Simulation summary

rev-vdW-DF2 predicts that monoclinic ordered Sn0.25Ge0.75S (Pm, monoclinic) has a ⟨d⟩ from the S site to its 3 NNs of 2.521 angstrom.
DFT (PBEsol) gives InBPSb (R3m) a shear sound speed (polycrystalline) of 2.940 km/s and a Debye temperature Θ_D from the average sound velocity of 349.2 K.
DFT (PBE) gives trigonal Pb3La3TlGa2 (P3, trigonal) a mass density of 8.727 g cm⁻³, a mean nearest-neighbour (NN) spacing of 3.024 angstrom, a unit cell dimension a of 8.110 angstrom, a unit cell dimension c of 4.617 angstrom and a ⟨d⟩ from the Pb site to its 12 NNs of 3.461 angstrom.
PBE+U predicts that monoclinic K2Fe3O4 (C2/c, monoclinic) has a volume per atom of 15.4 Å3/atom.
PET-MAD-S 1.6 (machine-learned potential) gives rhombohedral Pd3Pb2S2 (R-3m, rhombohedral) (+2% strain along [11-20], no Poisson relaxation) a strain-induced change in total energy of 1.743 meV/atom and a longitudinal stress in uniaxial tension (+) or compression (−) of 1.310 GPa.
DFT (PBE) gives orthorhombic CsGeI2Br (Pmmm, orthorhombic) (uniaxially strained by +2% along [100]) (remark: doubtful) an electron effective mass m* of 0.21 m0.
GLLB-SC predicts that a sheet of PtZrTiS6 (+0.75% biaxial strain in its plane) has a directional harmonic mean hole mass ⟨1/m_h*⟩⁻¹ of 0.455 m0.
GLLB-SC predicts that trigonal ordered ZnS0.25Se0.5Te0.25 (P3m1, trigonal) (+0.8% (0001) biaxial strain) has a calculated minimum vertical band gap of 0.976 eV.
SevenNet-l3i5 (machine-learned potential) gives rhombohedral Ru2CoIrSi8 (R3m, rhombohedral) a frequency of the lowest Γ-point optical mode (negative values denote imaginary frequencies) of 59.46 1/cm.
DFT (PBEsol) predicts that a 2D slab of TiOCl (with the lattice vectors of VOCl) has a DOS within ~0.2 eV of E_F of 0.467 states/eV per atom.
DFT (LDA) gives ZrSe2 (Fm-3m) (remark: doubtful) a DOS within ~0.2 eV of E_F of 0.540 states/eV per atom.
PET-OMat-S (machine-learned potential) predicts that NaLiAu2Ge2 (Imm2) (+0.8% biaxial strain in the (100) plane) has a volume per atom of 19.8 Å3/atom.
PET-MAD-S 1.6 (machine-learned potential) gives HfW2MoN4 (P3m1) an elastic stiffness c44 of 242.5 GPa.
DFT (PBE) predicts that monoclinic ordered Sn0.5Si2Ge1.5C (Cm, monoclinic) (uniaxially strained by +1% along [001]) has a DOS within ~0.2 eV of E_F of 0.123 states/eV per atom, a strain-induced change in total energy of 1.064 meV/atom and a longitudinal stress in uniaxial tension (+) or compression (−) of 2.018 GPa.
DFT (PBEsol) predicts that Ga3PAs2 (I-4m2) has a formation energy per atom of -0.33 eV per atom.
DFT (PBE) predicts that hexagonal CoRu2Ni (P-6m2, hexagonal) (with the lattice vectors of MoRu2Ni) has a mean nearest-neighbour (NN) spacing of 2.627 angstrom and a ⟨d⟩ from the Co site to its 12 NNs of 2.674 angstrom.